Computed values

Formula  Space group  Functional  Energy of formation [eV/atom]
orthorhombic As6Si2Sr5  No. 55  r2SCAN+rVV10  -1.0